Calculated properties

## [Mn(C6H4O2)(H2O)4] species in an aqueous medium, octahedral, sextet, ligand bound by 2 phenolic O; ligand, in any protonation state: catecholate
B3LYP-D4/C-PCM with no outer waters results
bond distance d(O–H) for the H with the most positive atomic charge: 0.970 angstrom
ZPVE: 473.1 kJ mol⁻¹
Mn coordination number: 6

## the gas-phase dissociative ionization e⁻ + Co(CO)(NO)(N2) → Co(NO)(N2)⁺ + CO + 2 e⁻
PBE0-D3(BJ)//ωB97X-D3(BJ) results
remark: not checked against measurements
thermochemical threshold E_th(0 K): 8.63 eV

## amorphous phase of In-Ga-Zn-O with 1:3:6 cation stoichiometry, O atom (bonded to 1 In, 1 Ga and 2 Zn; 2.95 Å from the defect) at interstitial H (charge -1; as H on metal; nearest metals Ga at 1.6 Å, Zn at 2.0 Å, Zn at 2.1 Å, Zn at 3.2 Å and Zn at 3.3 Å)
LAK on r²SCAN geometries results
remark: such values missed their lab check; a learned potential made the glass; usually not the lowest form at this charge
¹⁷O quadrupole coupling C_Q (eQV_zz/h): -3.26 MHz

## NiAl (Pm-3m), Rh migration by the vacancy mechanism, on Ni's site, paired with a vacancy of Ni, rich limits set by the pure elements or spontaneous vacancies, ignoring other compounds
PBEsol on r²SCAN geometries results
remark: the same calculation in r2SCAN missed its lab check; diffusion in real samples may be far faster
activation energy of diffusion with equilibrium vacancies, Ni-rich: 4.17 eV
activation energy of diffusion with equilibrium vacancies, Al-rich: 3.05 eV

## aqueous cleavage of the Si-O bond of Si(OH)-O at a corner of the cube Si8O12, whose other corners bear H (a cluster model of SiO2) by water, neat H₂O, associative path, 3 added explicit H₂O
ωB97M-V/SMD//B3LYP-D4 results
remark: this method missed its lab check
G_rel of the reactant complex (RC) at 25 °C, with the infinitely separated reactants set to zero: 12.9 kJ mol⁻¹
ΔG‡(TS1) vs. separated reactants (Si–O formation, 25 °C): 57.6 kJ mol⁻¹
ΔG of the adduct intermediate with respect to the separate reactants at 25 °C: 56.6 kJ mol⁻¹
free energy at 25 °C of the transition state TS2 for Si–O cleavage with 4-fold H transfer relative to the reactants at infinite separation: 97.9 kJ mol⁻¹
product-complex free energy at 25 °C, referenced to the free reactants: 18.3 kJ mol⁻¹

## gaseous Ru(C4H6)⁺, doublet, cation of: (butadiene)ruthenium
ωB97X-D3(BJ) results
Hirshfeld charge on Ru: 0.71 e
Hirshfeld charge on the butadiene ligand: 0.29 e
Hirshfeld spin density on Ru: 1.02
Hirshfeld spin population on the butadiene ligand: -0.02

## gas-phase reaction HfH(OMe)3 → HfH(OMe)2 + OMe
PBE0-D3(BJ) results
Hf-O internuclear distance to the outgoing ligand in the undissociated reactant: 1.904 angstrom
total bond order to the leaving ligand (Wiberg-Mayer analysis): 1.02
relaxed force constant of the breaking bond: 418 N/m
QTAIM charge of the leaving ligand in the reactant: -0.66 e
vertical electronic dissociation energy (unrelaxed fragments): 532 kJ mol⁻¹

## amorphous Si3N4 with 4.3 NH2 and 4.3 NH per 100 Å² of surface, RuO4 adsorbed on a full inhibitor layer of pivalic acid (bound by tBuCOOH + NH2* → C5H9O2* + NH3; 3.4 per nm²), less one molecule per cell,, 10 Pa gas pressure, 1.16 nm² cell
transition-state theory on rev-vdW-DF2//r²SCAN+rVV10 results
remark: not checked against measurements; one patch of a glass that a learned potential made; the slab has a lower form; with estimated vibrations
log10 θ_eq of the intact molecule at 250 °C, neglecting reactions: -6.5